r2SCAN+rVV10 gives Th5Ge4Te [Immm] a shear modulus μ of 49 GPa and an elastic modulus of 125 GPa.
r2SCAN meta-GGA gives the Ni-Al compound NiAl2 [I4/mmm] a shear modulus μ of 78 GPa and an elastic modulus of 193 GPa.
r2SCAN+rVV10 predicts that PbSnSe2 (lead tin selenide) [R-3m] has a shear modulus μ of 32 GPa and an elastic modulus of 80 GPa.
r2SCAN+rVV10 predicts that YGaS3 (yttrium gallium sulfide) [Cmc2_1] has a shear modulus μ of 17.3 GPa and an elastic modulus of 44.5 GPa.
r2SCAN meta-GGA predicts that sillenite-type Bi12O16(PO4) has a shear modulus μ of 29 GPa and an elastic modulus of 75 GPa.
r2SCAN meta-GGA gives ABW-type CsFeSiO4 a shear modulus μ of 20 GPa and an elastic modulus of 53 GPa.
r2SCAN+rVV10 gives La4CO3 [Cmmm] a shear modulus μ of 66 GPa and an elastic modulus of 169 GPa.
r2SCAN+rVV10 gives Cs2PtS2 (cesium platinum sulfide) [Immm] a shear modulus μ of 19 GPa and an elastic modulus of 49 GPa.
r2SCAN+rVV10 predicts that Hg2SiSe4 [I-42m] has a shear modulus μ of 13 GPa and an elastic modulus of 36 GPa.
r2SCAN meta-GGA gives K2GeAs2 [Ibam] a shear modulus μ of 11 GPa and an elastic modulus of 28 GPa.
r2SCAN+rVV10 predicts that K3Cu3P2 (potassium copper phosphide) [R-3m] has a shear modulus μ of 15 GPa and an elastic modulus of 39 GPa.
r2SCAN meta-GGA gives the Ta-Mo compound Ta7Mo5 [P4/mmm] a shear modulus μ of 63 GPa and an elastic modulus of 174 GPa.